{"compound": "monoclinic yttrium(III) sulfide", "space_group": "#11", "method": "DFT-r2SCAN", "bulk elastic modulus [GPa]": 76}
{"compound": "monoclinic C2H7O8PSr", "space_group": "#14", "method": "r²SCAN+rVV10", "bulk elastic modulus [GPa]": 44}
{"compound": "orthorhombic Al10 Ir2 Y1", "space_group": "#63", "method": "DFT-r2SCAN", "bulk elastic modulus [GPa]": 131}
{"compound": "hexagonal Cu1 Ho3 S7 Si1", "space_group": "#173", "method": "DFT-r2SCAN", "bulk elastic modulus [GPa]": 75}
{"compound": "LaRhAl11", "space_group": "C2/m", "method": "DFT-r2SCAN", "bulk elastic modulus [GPa]": 94}
{"compound": "SrAg4Al9", "space_group": "I4/mcm", "method": "DFT-r2SCAN", "bulk elastic modulus [GPa]": 78}
{"compound": "Ba2MgZn3Si4", "space_group": "P-4m2", "method": "DFT-r2SCAN", "bulk elastic modulus [GPa]": 62}
{"compound": "monoclinic Bi1 Zr3", "space_group": "#11", "method": "DFT-r2SCAN", "bulk elastic modulus [GPa]": 87}
{"compound": "hexagonal As1 C2 In1 Ta4", "space_group": "#187", "method": "DFT-r2SCAN", "bulk elastic modulus [GPa]": 199}
{"compound": "monoclinic Ba2 Si4 Sr3", "space_group": "#14", "method": "DFT-r2SCAN", "bulk elastic modulus [GPa]": 34}
{"compound": "monoclinic C12H8N4O14Pr2", "space_group": "#15", "method": "r²SCAN+rVV10", "bulk elastic modulus [GPa]": 27}
{"compound": "monoclinic hafnium pentatelluride", "space_group": "#8", "method": "r²SCAN+rVV10", "bulk elastic modulus [GPa]": 23}
{"compound": "orthorhombic C2 Lu1 Ni1", "space_group": "#38", "method": "DFT-r2SCAN", "bulk elastic modulus [GPa]": 178}
{"compound": "monoclinic As1 O5 W1", "space_group": "#15", "method": "r²SCAN+U", "bulk elastic modulus [GPa]": 78}
{"compound": "hollandite BaRu6O12", "space_group": "#85", "method": "DFT-r2SCAN", "bulk elastic modulus [GPa]": 151}
{"compound": "tetragonal Mg1 Pd2 Zr2", "space_group": "#127", "method": "DFT-r2SCAN", "bulk elastic modulus [GPa]": 123}